We ran PET-OMAD-S (machine-learned potential) on HgZnSeS in P3m1 and found that its bulk modulus is 58 GPa.